Computed values

Calculations on CuZn2TeO6 [Ibca] with HSE yield a band strength A of the most intense infrared absorption with the HSE06 hybrid functional of 576 km/mol per formula unit, a volume-normalised total infrared band strength at the HSE06 level of 53.69 km/mol per Å³, a fraction of the total IR intensity in the strongest line (HSE06) of 10 % and a frequency of the highest optical mode at Γ calculated with the HSE06 hybrid functional, neglecting LO–TO splitting of 767 cm⁻¹.